Calculated properties

According to r²SCAN, the neutral Zr vacancy in BaZrP2 [R-3m] (28-atom supercell) (remark: doubtful: the average over energy may be far from the value at the Fermi level itself, and can even change the other way) has a density of states within about 0.4 eV of the Fermi level of 0.478 states/eV per atom.

According to r2SCAN+SOC, the (001) surface of ZrTaSi [I4/mmm] (14.6 Å film) (remark: doubtful) has a density of states within about 0.2 eV of the Fermi level of 0.538 states/eV per atom.

At the r²SCAN level, Zr3Se2 [I4/mmm] shows a lattice constant a of 3.627 Å, a lattice constant c of 17.00 Å, a density of 6.409 g/cm³, a mean distance to the nearest neighbour of 2.764 Å and a shortest distance between two atoms of 2.744 Å.

According to OFR2, Sc3HfC2Sb2 [P3m1] (remark: doubtful: it includes the strain energy of another functional's geometry) has a formation energy of -0.88 eV per atom.

At the HSE06 level, the BaSrMgAs2 (100) surface [Cmc2_1] (6.8 Å thick film) shows an ionization potential of 3.72 eV.

At the SevenNet-l3i5 (machine-learned potential) level, V6Cr3MoAl2 [I4mm] shows a formation energy of -0.12 eV per atom.

At the MACE-MPA-0 (machine-learned potential) level, a neutral interstitial Li atom in NaAcTe2 [R-3m] (28-atom host supercell, chemical potentials taken from the elemental phases) shows a formation energy of -0.30 eV.

At the r2SCAN+D3(BJ)-ATM level, a Bi-on-Sn substitution in AuSn2 [C2/c] (1 in every 16 substituted) shows a substitution energy of 0.21 eV.